Relaxed structures from a DFT study of interstitial C near the interface of SiO2 on the polar faces of 4H-SiC (model 3)

They can include metastable forms and reference structures, such as a clean host or a free molecule. Learned potentials proposed many of the starting structures, and made any amorphous part.

A periodic cell (C92H8O62Si119, charge -1, net moment 1 μB), relaxed in r2SCAN:
281
Lattice="11.0972 0 0 -0.4268 11.089 0 -0.2774 0.1456 26.3739" pbc="T T T"
C 8.025 0.768 0.623
C 4.132 4.457 0.637
C 3.323 7.434 0.592
C 0.021 0.089 0.697
C 10.141 3.013 0.741
C 7.14 3.739 0.69
C 5.527 9.618 0.687
C 5.03 1.504 0.758
C 1.977 2.215 0.792
C 1.173 5.209 0.756
C 9.318 5.958 0.785
C 6.343 6.691 0.767
C 0.38 8.174 0.793
C 8.55 8.947 0.852
C 2.533 10.344 0.864
Si 9.769 1.257 1.255
Si 6.744 2.003 1.319
Si 3.727 2.732 1.285
Si 8.861 4.235 1.316
Si 5.86 4.965 1.307
Si 2.889 5.712 1.276
Si 5.041 7.918 1.3
Si 7.201 10.159 1.337
Si 0.739 3.494 1.367
Si -0.08 6.458 1.354
Si 8.055 7.187 1.358
Si 2.079 8.625 1.376
Si 10.267 9.467 1.369
Si 4.241 10.859 1.353
Si 1.657 0.506 1.492
C 9.738 1.27 3.193
C 6.752 2.007 3.211
C 3.741 2.748 3.2
C 8.868 4.231 3.218
C 5.876 4.967 3.203
C 2.901 5.713 3.192
C -0.08 6.451 3.248
C 8.037 7.2 3.243
C 5.033 7.924 3.205
C 7.195 10.148 3.228
C 1.65 0.515 3.333
C 0.757 3.496 3.253
C 2.07 8.642 3.271
C 10.212 9.426 3.272
C 4.216 10.874 3.25
Si 8.461 2.502 3.836
Si 5.456 3.241 3.827
Si 2.473 3.988 3.84
Si 7.592 5.465 3.841
Si 4.6 6.202 3.834
Si 6.745 8.421 3.843
Si 6.338 0.283 3.862
Si 3.359 1.026 3.876
Si 0.341 1.765 3.868
Si 10.577 4.731 3.862
Si 1.628 6.93 3.872
Si 9.751 7.697 3.866
Si 3.768 9.151 3.869
Si 0.799 9.879 3.921
Si 8.908 10.641 3.855
C 8.455 2.506 5.741
C 5.46 3.245 5.731
C 2.476 3.991 5.745
C 7.591 5.466 5.741
C 4.601 6.206 5.737
C 6.738 8.421 5.745
C 6.327 0.286 5.756
C 3.341 1.032 5.771
C 0.342 1.77 5.767
C 10.583 4.733 5.761
C 1.624 6.939 5.771
C 9.737 7.689 5.767
C 3.758 9.159 5.768
C 0.782 9.894 5.808
C 8.886 10.638 5.759
Si 1.626 0.542 6.397
Si 9.732 1.275 6.372
Si 6.744 2.014 6.355
Si 3.754 2.761 6.367
Si 0.769 3.501 6.376
Si 8.877 4.236 6.36
Si 5.88 4.974 6.353
Si 2.9 5.712 6.378
Si -0.083 6.458 6.388
Si 8.024 7.194 6.364
Si 5.031 7.926 6.373
Si 2.055 8.661 6.405
Si 10.163 9.409 6.401
Si 7.178 10.14 6.371
Si 4.188 10.884 6.38
C 6.732 2.014 8.24
C 8.88 4.243 8.246
C 5.872 4.98 8.243
C 1.613 0.549 8.297
C 9.728 1.275 8.256
C 3.743 2.766 8.255
C 0.768 3.505 8.274
C 2.892 5.718 8.273
C -0.083 6.47 8.284
C 8.024 7.197 8.255
C 5.021 7.926 8.266
C 2.043 8.669 8.301
C 10.156 9.414 8.301
C 7.17 10.133 8.263
C 4.172 10.886 8.267
Si 7.164 3.749 8.84
Si 10.997 0.052 8.927
Si 8.019 0.777 8.862
Si 5.012 1.531 8.872
Si 2.047 2.277 8.917
Si 10.154 2.998 8.875
Si 4.16 4.483 8.89
Si 1.187 5.233 8.912
Si 9.307 5.974 8.884
Si 6.317 6.707 8.871
Si 3.314 7.434 8.923
Si 0.337 8.191 8.945
Si 8.454 8.91 8.919
Si 5.454 9.652 8.883
Si 2.464 10.397 8.913
C 8.004 0.769 10.737
C 7.162 3.754 10.706
C -0.115 0.063 10.843
C 4.995 1.534 10.758
C 2.044 2.288 10.83
C 10.149 2.992 10.758
C 4.146 4.489 10.787
C 1.175 5.241 10.816
C 9.318 5.982 10.774
C 6.319 6.714 10.753
C 3.299 7.433 10.836
C 8.456 8.903 10.837
C 5.443 9.65 10.77
C 2.451 10.406 10.81
C 0.335 8.209 10.871
Si 6.722 2.021 11.285
Si 8.88 4.246 11.316
Si 5.874 4.985 11.313
Si 1.604 0.56 11.44
Si 9.667 1.292 11.427
Si 0.738 3.517 11.415
Si 8.023 7.159 11.442
Si 5.023 7.921 11.392
Si 7.155 10.137 11.386
Si 4.166 10.89 11.385
Si 3.76 2.779 11.47
Si 2.869 5.703 11.477
Si -0.088 6.479 11.468
Si 2.047 8.698 11.493
Si 10.146 9.438 11.519
C 6.711 2.003 13.096
C 8.899 4.26 13.139
C 5.849 4.994 13.131
C 1.597 0.597 13.325
C 0.703 3.528 13.297
C 5.022 7.892 13.266
C 7.133 10.116 13.261
C 4.175 10.888 13.265
C 9.607 1.307 13.354
C 2.857 5.687 13.44
C -0.07 6.495 13.392
C 8.02 7.117 13.374
C 2.072 8.732 13.43
C 3.785 2.788 13.455
C 10.142 9.469 13.488
Si 6.305 0.334 13.754
Si 0.231 1.806 13.846
Si 3.351 1.03 13.919
Si 8.277 2.659 13.865
Si 5.641 3.306 13.896
Si 10.504 4.768 13.896
Si 7.529 5.271 13.889
Si 4.624 6.151 13.861
Si 6.732 8.361 13.851
Si 2.382 3.925 14.046
Si 1.641 7.009 14.042
Si 9.708 7.691 14.025
Si 3.844 9.17 13.963
Si 8.764 10.676 14.006
Si 0.793 10.002 14.069
C 7.156 3.734 15.115
O 6.376 0.532 15.369
O 3.406 0.844 15.543
O 0.072 1.893 15.459
O 10.189 4.838 15.527
O 4.834 5.968 15.472
H 9.695 7.659 15.508
O 6.691 8.272 15.478
O 4.209 9.155 15.597
O 8.42 10.723 15.639
O 2.04 3.655 15.681
O 1.752 7.228 15.679
O 0.983 10.258 15.715
H 7.159 3.729 16.2
Si 7.053 11.134 16.439
Si 0.997 2.672 16.526
Si 5.531 8.764 16.499
Si 2.372 0.179 16.595
Si 10.488 4.904 17.116
Si 4.674 6.072 17.066
Si 1.833 6.791 17.238
O 1.685 1.465 17.332
O 6.279 9.971 17.286
O 7.77 1.296 17.393
O -0.006 3.455 17.523
O 0.556 5.907 17.498
O 3.141 5.895 17.483
O 5.183 7.552 17.509
O 5.462 4.872 17.771
O 2.676 10.532 17.814
O 9.297 5.508 18.039
O 1.806 7.874 18.434
Si 7.489 1.724 18.905
O 6.959 3.242 19.032
Si 5.642 4.162 19.211
O 10.493 7.658 19.446
Si 2.523 10.575 19.43
Si 9.587 6.295 19.463
O 6.408 0.739 19.62
O 8.921 1.625 19.644
O 4.373 3.252 19.636
Si 0.897 8.227 19.75
O 3.802 9.717 19.934
O 1.12 9.842 19.851
O 2.961 1.005 20.003
O 8.131 6.718 19.995
O 5.894 5.322 20.302
O 10.357 5.206 20.389
O 5.873 7.997 20.426
Si 3.723 2.235 20.74
Si 6.705 6.651 20.746
Si 4.769 9.024 21.029
Si 6.189 0.707 21.247
O 1.374 7.614 21.18
Si 8.998 1.654 21.25
O 4.901 1.588 21.64
O 9.664 3.014 21.734
O 2.757 3.074 21.716
O 5.582 10.257 21.732
O 9.829 0.392 21.782
O 7.482 1.486 21.834
Si 10.308 4.476 21.831
O 3.834 8.15 21.996
O 2.866 5.697 22.054
O 6.973 6.516 22.335
Si 2.514 7.271 22.292
O 0.648 4.377 22.526
Si 2.257 4.31 22.631
O 9.337 5.341 22.754
Si 9.391 11.079 23.341
Si 8.059 6.017 23.414
O 9.332 9.461 23.384
O 2.113 7.488 23.872
O 8.459 0.29 24.149
O -0.223 0.945 24.065
O 2.674 4.179 24.198
O 8.621 7.234 24.274
Si 8.302 8.786 24.448
O 7.421 5.062 24.513
O 6.699 8.964 24.513
O 4.212 8.848 24.586
O 7.39 2.493 24.655
O 5.179 3.807 24.695
O 6.005 0.204 24.782
O 4.163 6.259 24.788
C 1.474 10.558 24.843
Si 7.417 0.964 25.144
Si 3.903 4.696 25.138
Si 3.271 7.62 25.052
Si 6.708 3.825 25.222
Si 5.404 9.72 25.191
Si 0.685 0.662 25.379
O 1.346 2.18 25.754
O 2.412 10.199 25.778
O 8.812 9.281 25.882
H 4.72 1.604 26.037
H 9.914 3.195 26.017
H 0.849 5.329 26.031
H 6.094 6.838 26.045
H 9.057 6.131 26.067
H 0.13 8.361 26.069

A periodic cell (C92H8O62Si119, charge +1, net moment 1 μB), relaxed in r2SCAN:
281
Lattice="11.0972 0 0 -0.4268 11.089 0 -0.2774 0.1456 26.3739" pbc="T T T"
C 8.032 0.754 0.619
C 4.14 4.449 0.625
C 3.336 7.42 0.575
C 0.031 0.058 0.698
C 5.037 1.485 0.747
C 10.15 2.993 0.71
C 7.143 3.724 0.679
C 1.183 5.199 0.734
C 5.543 9.601 0.683
C 1.998 2.182 0.776
C 9.326 5.939 0.768
C 6.352 6.676 0.751
C 0.383 8.155 0.78
C 8.559 8.932 0.821
C 2.519 10.403 0.831
Si 9.749 1.259 1.267
Si 6.755 1.998 1.325
Si 3.749 2.728 1.285
Si 0.743 3.489 1.339
Si 8.862 4.221 1.309
Si 5.871 4.952 1.308
Si 2.897 5.688 1.276
Si 8.063 7.166 1.348
Si 5.063 7.897 1.305
Si 7.218 10.145 1.344
Si -0.08 6.427 1.358
Si 2.086 8.554 1.371
Si 10.256 9.417 1.393
Si 4.296 10.846 1.359
Si 1.631 0.539 1.558
C 9.747 1.253 3.178
C 6.757 1.993 3.203
C 3.747 2.737 3.185
C 0.768 3.477 3.22
C 8.877 4.215 3.201
C 5.883 4.954 3.192
C 2.909 5.703 3.178
C -0.072 6.438 3.236
C 8.045 7.187 3.225
C 5.041 7.91 3.194
C 2.08 8.648 3.236
C 7.202 10.134 3.22
C 4.215 10.86 3.227
C 10.216 9.411 3.264
C 1.644 0.508 3.353
Si 8.464 2.492 3.838
Si 5.465 3.232 3.831
Si 2.479 3.978 3.839
Si 7.6 5.451 3.839
Si 4.61 6.187 3.837
Si 6.755 8.405 3.846
Si 6.346 0.272 3.863
Si 3.369 1.022 3.885
Si 0.336 1.767 3.885
Si 10.584 4.715 3.857
Si 1.634 6.915 3.867
Si 9.752 7.676 3.872
Si 3.783 9.137 3.872
Si 0.796 9.865 3.932
Si 8.908 10.628 3.864
C 6.329 0.272 5.743
C 8.461 2.493 5.728
C 5.465 3.234 5.72
C 2.48 3.981 5.731
C 10.592 4.721 5.745
C 7.598 5.454 5.729
C 4.607 6.194 5.726
C 6.744 8.408 5.734
C 3.346 1.021 5.762
C 0.344 1.762 5.762
C 1.632 6.935 5.751
C 9.742 7.678 5.757
C 3.762 9.148 5.753
C 0.787 9.881 5.799
C 8.892 10.627 5.751
Si 1.63 0.532 6.403
Si 9.735 1.264 6.379
Si 6.747 2.003 6.355
Si 3.76 2.753 6.37
Si 0.775 3.493 6.382
Si 8.884 4.225 6.359
Si 5.887 4.963 6.354
Si 2.907 5.702 6.377
Si -0.077 6.447 6.386
Si 8.029 7.18 6.367
Si 5.037 7.913 6.375
Si 2.062 8.65 6.41
Si 10.166 9.396 6.407
Si 7.181 10.126 6.374
Si 4.193 10.873 6.383
C 9.733 1.264 8.25
C 6.737 2.003 8.229
C 3.747 2.755 8.245
C 8.886 4.232 8.234
C 5.877 4.969 8.233
C 8.029 7.186 8.245
C 1.618 0.538 8.288
C 0.774 3.495 8.265
C 2.896 5.709 8.261
C -0.076 6.459 8.271
C 5.026 7.916 8.255
C 2.049 8.658 8.291
C 10.161 9.403 8.293
C 7.174 10.123 8.253
C 4.177 10.875 8.257
Si 7.17 3.738 8.838
Si 8.023 0.767 8.862
Si 5.017 1.522 8.871
Si 2.053 2.267 8.918
Si 10.159 2.988 8.876
Si 4.165 4.474 8.889
Si 1.192 5.223 8.912
Si 9.313 5.964 8.883
Si 6.323 6.697 8.871
Si 3.32 7.423 8.923
Si 0.342 8.181 8.946
Si 8.459 8.899 8.92
Si 5.459 9.642 8.883
Si 2.469 10.387 8.914
Si 10.575 11.131 8.93
C 8.01 0.759 10.73
C 5 1.525 10.749
C 7.167 3.745 10.697
C 6.324 6.704 10.745
C 2.05 2.279 10.822
C 10.154 2.982 10.751
C 4.151 4.479 10.778
C 1.18 5.232 10.807
C 9.323 5.973 10.764
C 3.304 7.424 10.827
C 8.462 8.893 10.829
C 5.448 9.64 10.762
C 2.456 10.396 10.801
C -0.536 11.143 10.836
C 0.34 8.2 10.862
Si 6.728 2.012 11.282
Si 8.885 4.236 11.313
Si 5.879 4.976 11.31
Si 1.609 0.551 11.439
Si 9.672 1.283 11.427
Si 0.744 3.507 11.413
Si 8.028 7.149 11.441
Si 5.028 7.911 11.39
Si 7.16 10.127 11.384
Si 4.171 10.881 11.382
Si 3.765 2.77 11.468
Si 2.875 5.694 11.474
Si -0.083 6.469 11.465
Si 2.053 8.689 11.491
Si 10.152 9.428 11.518
C 6.716 1.994 13.09
C 8.905 4.251 13.134
C 5.854 4.985 13.124
C 1.602 0.588 13.32
C 9.613 1.299 13.348
C 0.709 3.519 13.291
C 5.027 7.883 13.26
C 7.138 10.107 13.254
C 4.179 10.879 13.256
C 3.791 2.779 13.446
C 2.862 5.679 13.431
C -0.065 6.486 13.383
C 8.025 7.108 13.367
C 2.077 8.723 13.422
C 10.148 9.46 13.481
Si 6.31 0.325 13.747
Si 0.237 1.798 13.844
Si 6.737 8.353 13.847
Si 3.357 1.021 13.914
Si 8.282 2.651 13.861
Si 5.646 3.297 13.891
Si 10.51 4.759 13.891
Si 7.534 5.263 13.885
Si 4.628 6.144 13.855
Si 2.388 3.917 14.041
Si 1.645 6.999 14.033
Si 9.713 7.682 14.021
Si 3.849 9.162 13.958
Si 8.769 10.667 14.001
Si 0.799 9.993 14.066
C 7.16 3.726 15.109
O 6.378 0.521 15.361
O 3.414 0.838 15.537
O 0.08 1.887 15.455
O 10.199 4.833 15.521
O 4.835 5.961 15.467
H 9.701 7.65 15.503
O 6.694 8.266 15.473
O 4.211 9.149 15.591
O 8.425 10.715 15.633
O 2.049 3.65 15.674
O 1.754 7.218 15.669
O 0.993 10.248 15.711
H 7.163 3.723 16.194
Si 7.056 11.124 16.428
Si 1.008 2.666 16.521
Si 5.534 8.76 16.493
Si 2.378 0.174 16.587
Si 10.497 4.899 17.108
Si 4.672 6.072 17.058
Si 1.835 6.786 17.227
O 1.695 1.459 17.33
O 6.282 9.967 17.282
O 7.769 1.295 17.376
O 0.01 3.455 17.521
O 0.55 5.917 17.504
O 3.141 5.891 17.482
O 5.181 7.551 17.507
O 5.462 4.877 17.773
O 2.682 10.532 17.814
O 9.302 5.491 18.038
O 1.815 7.878 18.423
Si 7.487 1.73 18.879
O 6.952 3.241 19.033
Si 5.64 4.167 19.206
Si 9.592 6.288 19.449
Si 2.524 10.576 19.423
O 10.504 7.647 19.459
O 6.421 0.738 19.615
O 8.923 1.648 19.622
O 4.369 3.261 19.647
Si 0.906 8.224 19.732
O 3.8 9.72 19.949
O 1.127 9.838 19.864
O 2.961 1 20.023
O 8.138 6.721 19.987
O 5.899 5.317 20.312
O 10.344 5.199 20.401
O 5.874 7.994 20.425
Si 3.733 2.234 20.738
Si 6.714 6.649 20.728
Si 4.784 9.03 21.02
Si 6.202 0.709 21.233
Si 9.003 1.655 21.218
O 1.4 7.614 21.172
O 4.913 1.584 21.644
O 9.822 0.364 21.735
O 2.773 3.058 21.747
O 5.597 10.26 21.736
O 7.502 1.476 21.837
O 9.727 2.967 21.751
Si 10.316 4.457 21.826
O 3.858 8.17 22.03
O 2.899 5.697 22.08
O 6.994 6.532 22.326
Si 2.541 7.27 22.267
O 0.659 4.393 22.531
Si 2.264 4.309 22.627
O 9.326 5.271 22.783
O 9.248 9.405 23.325
Si 9.344 11.012 23.264
Si 8.053 5.985 23.398
O 2.123 7.519 23.865
O -0.115 0.719 23.992
O 8.524 0.324 24.18
O 2.655 4.187 24.216
O 8.628 7.185 24.293
Si 8.266 8.723 24.429
O 7.371 5.066 24.506
O 6.658 8.901 24.495
O 7.393 2.488 24.65
O 5.162 3.767 24.695
O 4.11 8.947 24.652
O 6.034 0.184 24.774
O 4.198 6.258 24.766
Si 3.29 7.589 25.032
O 1.251 10.487 25.005
Si 7.433 0.966 25.141
Si 3.908 4.686 25.125
Si 6.696 3.815 25.21
Si 5.42 9.709 25.192
Si 0.524 0.652 25.442
O 1.464 1.968 25.724
O 8.789 9.286 25.84
C 2.116 10.244 25.87
H 4.742 1.6 26.026
H 9.886 3.188 25.985
H 0.859 5.336 26.008
H 6.104 6.814 26.03
H 9.068 6.111 26.051
H 0.089 8.287 26.058

A periodic cell (C92H8O62Si119, charge -1, net moment 1 μB), relaxed in r2SCAN:
281
Lattice="11.0972 0 0 -0.4268 11.089 0 -0.2774 0.1456 26.3739" pbc="T T T"
C 4.079 4.504 0.6
C 3.225 7.5 0.553
C 5.449 9.662 0.647
C 2.304 10.476 0.626
C 7.975 0.8 0.693
C 4.979 1.55 0.691
C 1.954 2.19 0.749
C 10.076 3.007 0.726
C 7.09 3.766 0.672
C 1.103 5.234 0.721
C 11.008 0.057 0.837
C 9.24 5.971 0.789
C 6.262 6.716 0.751
C 0.244 8.191 0.759
C 8.435 8.979 0.844
Si 2.815 5.755 1.241
Si 1.95 8.735 1.234
Si 4.078 10.903 1.195
Si 9.727 1.247 1.297
Si 6.687 2.029 1.307
Si 3.677 2.765 1.263
Si 0.685 3.49 1.285
Si 8.806 4.241 1.313
Si 5.806 4.988 1.292
Si -0.159 6.474 1.344
Si 7.976 7.21 1.347
Si 4.963 7.958 1.275
Si 10.156 9.49 1.411
Si 7.111 10.197 1.369
Si 1.491 0.527 1.512
C 4.115 10.902 3.146
C 9.666 1.297 3.23
C 6.68 2.035 3.2
C 3.69 2.78 3.176
C 0.71 3.501 3.196
C 8.811 4.245 3.212
C 5.817 4.99 3.187
C 2.841 5.745 3.156
C -0.143 6.469 3.233
C 7.967 7.22 3.232
C 4.962 7.953 3.177
C 1.989 8.699 3.172
C 7.112 10.173 3.241
C 1.578 0.553 3.349
C 10.116 9.419 3.3
Si 6.244 0.308 3.822
Si 3.288 1.052 3.846
Si 8.393 2.519 3.841
Si 5.397 3.267 3.817
Si 2.414 4.012 3.807
Si 10.53 4.74 3.834
Si 7.535 5.483 3.829
Si 4.54 6.228 3.809
Si 1.568 6.975 3.818
Si 6.676 8.442 3.836
Si 3.686 9.188 3.809
Si 0.274 1.789 3.872
Si 9.68 7.703 3.873
Si 0.72 9.908 3.899
Si 8.833 10.663 3.868
C 6.258 0.303 5.729
C 8.395 2.524 5.743
C 5.407 3.266 5.719
C 2.424 4.011 5.719
C 10.539 4.744 5.739
C 7.541 5.482 5.73
C 4.551 6.225 5.714
C 1.576 6.968 5.731
C 6.683 8.434 5.736
C 3.699 9.183 5.725
C 3.292 1.052 5.75
C 0.289 1.793 5.768
C 9.681 7.695 5.769
C 0.726 9.909 5.792
C 8.828 10.653 5.766
Si 6.686 2.029 6.343
Si 8.83 4.251 6.348
Si 5.83 4.992 6.339
Si 1.578 0.558 6.381
Si 9.68 1.292 6.369
Si 3.704 2.779 6.35
Si 0.723 3.517 6.367
Si 2.849 5.733 6.351
Si -0.127 6.471 6.368
Si 7.971 7.206 6.359
Si 4.974 7.947 6.351
Si 2.004 8.682 6.383
Si 10.11 9.421 6.393
Si 7.117 10.157 6.358
Si 4.131 10.902 6.361
C 6.69 2.023 8.231
C 3.703 2.776 8.242
C 8.844 4.255 8.236
C 5.833 4.992 8.232
C 7.984 7.208 8.249
C 4.979 7.94 8.25
C 1.577 0.557 8.288
C 9.689 1.286 8.254
C 0.733 3.517 8.265
C 2.853 5.731 8.253
C -0.115 6.479 8.269
C 2.007 8.681 8.286
C 10.118 9.424 8.294
C 7.125 10.146 8.254
C 4.132 10.895 8.255
Si 7.128 3.758 8.829
Si 10.963 0.062 8.92
Si 7.981 0.787 8.856
Si 4.974 1.54 8.864
Si 2.012 2.286 8.907
Si 10.12 3.008 8.868
Si 4.123 4.494 8.875
Si 1.154 5.243 8.902
Si 9.274 5.985 8.873
Si 6.278 6.719 8.861
Si 3.278 7.444 8.91
Si 0.304 8.201 8.933
Si 8.416 8.922 8.911
Si 5.415 9.663 8.877
Si 2.43 10.406 8.907
C 7.98 0.773 10.734
C 7.14 3.758 10.698
C 6.294 6.719 10.744
C 10.962 0.068 10.838
C 4.971 1.537 10.755
C 2.022 2.291 10.823
C 10.126 2.996 10.752
C 4.123 4.493 10.776
C 1.155 5.245 10.809
C 9.297 5.988 10.764
C 3.276 7.436 10.829
C 8.433 8.911 10.832
C 5.42 9.653 10.769
C 2.435 10.409 10.811
C 0.316 8.213 10.862
Si 6.699 2.024 11.282
Si 8.86 4.251 11.309
Si 5.853 4.989 11.302
Si 1.586 0.562 11.437
Si 9.646 1.296 11.423
Si 0.718 3.519 11.409
Si 8.002 7.164 11.431
Si 5.001 7.922 11.39
Si 7.132 10.143 11.388
Si 4.152 10.895 11.395
Si 3.738 2.783 11.461
Si 2.852 5.705 11.471
Si -0.105 6.483 11.461
Si 2.029 8.7 11.491
Si 10.13 9.441 11.511
C 6.7 2.003 13.096
C 8.893 4.262 13.135
C 5.843 4.991 13.12
C 1.592 0.593 13.324
C 0.693 3.522 13.294
C 5.014 7.886 13.269
C 7.125 10.118 13.268
C 4.181 10.89 13.287
C 9.597 1.304 13.353
C 3.776 2.787 13.447
C 2.853 5.679 13.438
C -0.074 6.494 13.387
C 8.013 7.117 13.362
C 2.069 8.725 13.436
C 10.143 9.466 13.48
Si 6.316 0.344 13.792
Si 0.224 1.799 13.843
Si 6.727 8.359 13.845
Si 3.347 1.031 13.919
Si 8.269 2.66 13.86
Si 5.633 3.307 13.89
Si 10.502 4.766 13.89
Si 7.522 5.272 13.881
Si 4.622 6.141 13.867
Si 2.373 3.917 14.044
Si 1.642 6.997 14.042
Si 9.702 7.689 14.016
Si 3.844 9.165 13.972
Si 8.767 10.664 14.001
Si 0.796 9.998 14.073
C 7.151 3.735 15.11
O 6.469 0.581 15.411
O 3.414 0.859 15.544
O 0.079 1.859 15.457
O 10.215 4.838 15.526
O 4.862 5.931 15.478
H 9.686 7.655 15.5
O 6.699 8.255 15.472
O 4.221 9.143 15.608
O 8.459 10.671 15.639
O 2.034 3.632 15.68
O 1.787 7.175 15.683
O 1.018 10.243 15.721
H 7.159 3.727 16.195
Si 1.001 2.637 16.526
Si 5.547 8.742 16.502
Si 7.125 11.105 16.478
Si 2.404 0.167 16.603
Si 10.525 4.882 17.112
Si 4.75 6.02 17.081
Si 1.9 6.729 17.237
O 1.694 1.439 17.346
O 6.295 9.951 17.285
O 7.979 1.16 17.521
O -0.017 3.413 17.517
O 0.631 5.835 17.519
O 3.214 5.841 17.501
O 5.229 7.517 17.51
O 5.582 4.839 17.791
O 2.755 10.54 17.809
O 9.346 5.509 18.03
O 1.87 7.84 18.411
Si 7.71 1.62 19.033
O 7.143 3.144 19.048
Si 5.821 4.075 19.203
O 10.554 7.651 19.409
Si 2.637 10.536 19.43
Si 9.651 6.287 19.452
O 4.552 3.161 19.617
O 6.62 0.644 19.74
Si 0.954 8.225 19.709
O 1.204 9.835 19.819
O 9.094 1.5 19.879
O 3.875 9.597 19.904
O 8.206 6.737 19.99
O 3.166 0.942 20.051
O 6.059 5.214 20.322
O 10.399 5.182 20.385
O 5.903 7.873 20.504
Si 3.94 2.178 20.77
Si 6.811 6.569 20.778
Si 4.8 8.93 21.051
O 1.387 7.624 21.157
Si 6.358 0.579 21.355
Si 9.166 1.603 21.503
O 5.153 1.599 21.676
O 2.991 3.052 21.736
O 9.433 3.153 21.84
Si 10.36 4.466 21.837
O 5.588 10.147 21.785
O 3.842 8.103 22.041
O 7.711 1.121 22.058
O 2.809 5.688 22.066
O 10.292 0.691 22.218
O 7.152 6.395 22.35
Si 2.49 7.264 22.288
O 0.724 4.11 22.394
Si 2.322 4.239 22.599
O 9.656 5.506 22.835
O 2.615 11.083 22.931
O 8.837 9.664 23.34
Si 8.262 5.994 23.446
Si 9.675 11.033 23.661
O 2.032 7.577 23.845
C 3.078 0.307 24.068
O 2.691 4.185 24.187
O 8.681 7.284 24.3
Si 8.067 8.749 24.43
O 0.012 10.813 24.368
O 7.696 4.943 24.502
O 6.452 8.617 24.475
O 9.12 0.836 24.576
O 5.246 4.054 24.613
O 7.209 2.432 24.66
O 4.091 6.368 24.741
O 3.968 9.082 24.671
O 6.022 11.096 24.652
Si 3.187 7.694 25.038
Si 3.901 4.787 25.109
Si 7.641 0.989 25.215
Si 6.739 3.854 25.197
Si 5.395 9.681 25.168
Si 1.635 0.278 25.382
O 1.603 1.926 25.701
O 8.474 9.424 25.824
H 4.703 1.711 25.965
H 9.812 3.138 26
H 0.776 5.391 25.995
H 6.026 6.856 26.031
H -0.109 8.361 26.037
H 8.989 6.135 26.075
